Computed values

With PBEsol, we obtain for InAl4N5 in No. 71 a me* of 0.38 m₀.
Calculations on AlGaInAs3 in No. 44 with PBEsol yield a me* of 0.04 m₀.
With LDA, we obtain for Sb2SSeTe in No. 160 (+0.75% biaxial strain in the (0001) plane) a me* of 0.23 m₀.
With r²SCAN, we obtain for Al5P4As in No. 44 (-1% uniaxial strain along [100]) a me* of 0.33 m₀.
Calculations on CaMg2Bi2 in P-3m1 with PBEsol+D3(BJ)-ATM yield a me* of 0.28 m₀.
With PBE, we obtain for scandium sesquioxide (Sc2O3) in No. 167 a me* of 1.72 m₀.
With rev-vdW-DF2, we obtain for α-germanium(II) selenide in No. 62 (+1.5% uniaxial strain along [001]) a me* of 0.24 m₀.
Calculations on Al2InP3 in No. 156 (+3.6% shear strain between [0001] and [1-100]) with PBE+D3(BJ) yield a me* of 0.37 m₀.
Calculations on ZnK4P2 in No. 20 (+4.5% biaxial strain in the (001) plane) with RPBE yield a me* of 0.26 m₀.
With rev-vdW-DF2, we obtain for AlB3N2As2 in Pmm2 a me* of 0.48 m₀.
With RPBE, we obtain for MgTa2O6 in P-421m a me* of 1.32 m₀.
With PBEsol, we obtain for Ti3ZrO8 in No. 21 (+2.4% biaxial strain in the (100) plane, other dimensions held) a me* of 0.69 m₀.
With PW91, we obtain for Pt2Ti2GeSi in No. 160 (+2% biaxial strain in the (11-20) plane) (remark: doubtful) a me* of 0.52 m₀.
Calculations on cubic perovskite caesium magnesium fluoride (+3% uniaxial strain along [111]) with WC yield a me* of 0.43 m₀.
Calculations on lutetium orthoniobate (LuNbO4) in No. 115 with PBEsol (remark: doubtful) yield a me* of 0.58 m₀.
Calculations on rhombohedral lanthanum iron oxide with PBEsol (remark: doubtful) yield a me* of 1.29 m₀.
With PBEsol, we obtain for Ta2LiKO6 in No. 146 (+3% uniaxial strain along [0001]) a me* of 0.73 m₀.
With LDA, we obtain for Cd5SSe2Te2 in Imm2 a me* of 0.04 m₀.
Calculations on alpha-GaPO4 in P3121 (+2.4% biaxial strain in the (0001) plane) with LDA yield a me* of 0.50 m₀.
Calculations on M'-type lutetium orthotantalate (+0.5% uniaxial strain along [010]) with r²SCAN yield a me* of 2.06 m₀.
When SiO2 (amorphous) is measured, the electron mass is 0.5 m_e (film, tunnelling effective mass, thermally grown thin oxide, Fowler-Nordheim tunnelling). Calculations on high quartz (silicon(IV) oxide) (+3% biaxial strain in the (0001) plane) with PBEsol yield a me* of 0.52 m₀.
With mBJ, we obtain for ditantalum pentoxide (Ta2O5) in No. 55 (+3.6% shear strain between [100] and [010]) a me* of 0.82 m₀.
Calculations on ScTaO4 in P-4m2 with PBE yield a me* of 0.68 m₀.
With LDA, we obtain for Zn2MgSe3 in No. 156 a me* of 0.12 m₀.